First-principles data

At the r2SCAN level, GeN3Sr3 (R-3) shows a mean atomic volume of 18.9 A^3/atom. According to HSE06, NaSbSnTe3 (P3m1) has a calculated bandgap energy of 0.75 eV. According to r²SCAN+U, βII-FeLi2O4Si has a shear elastic modulus of 48 GPa and a Young's modulus of 124 GPa. At the r2SCAN level, AgTi2 (I4/mmm) shows a theoretical density of 6.60 g/cc, an energy above the convex hull of competing phases of -6 meV per atom, an atomisation energy per atom of 4.12 eV per atom and a density of states at the Fermi energy of 0.54 per eV per atom. According to r2SCAN, BeSe2Zn (I-42d) has a theoretical density of 4.88 g/cc, an energy above the convex hull of competing phases of 10 meV per atom and an atomisation energy per atom of 3.47 eV per atom. According to r²SCAN+rVV10, the (001) surface of Na2PdSe2 (Cmc21) has a γ_surf of 0.34 J m⁻². At the r2SCAN level, Co2Ni3Se8 (C2/m) shows a theoretical density of 6.68 g/cc, an energy above the convex hull of competing phases of 27 meV per atom, an atomisation energy per atom of 3.68 eV per atom and a density of states at the Fermi energy of 0.44 per eV per atom. According to r2SCAN, CoH3Rb (P63/mmc) has a magnetic moment per atom of 0.00 μB per atom. According to r2SCAN, ScTe (Fm-3m) has a magnetic moment per atom of 0.00 μB per atom. At the r2SCAN level, Ba2MnO4 (I4/mmm) shows a formation energy per atom of -2.66 eV per atom. At the HSE06 level, LiNb2O5 (Cc) shows a calculated minimum direct energy gap of 0.99 eV and a bandgap calculated with spin–orbit coupling (SOC) of 0.80 eV. According to r²SCAN+rVV10, SmHfF7 (P21) (remark: 4f moments left out) has a magnetic moment per atom of 0.00 μB per atom. At the r²SCAN+rVV10 level, O15Pb5Ti4Zr (P4) shows a formation energy per atom of -2.63 eV per atom. According to r2SCAN, tetragonal RhTi(1 1 2) surface has a γ_surf of 2.00 J m⁻². At the r2SCAN level, Al9Sr5 (R-3m) shows a formation energy per atom of -0.30 eV per atom. According to diffusion Monte Carlo on cohesion (with LDA's fixed nodes), Ba2O5S (I4/mcm) has an atomisation energy per atom calculated with diffusion QMC of 4.88 eV per atom.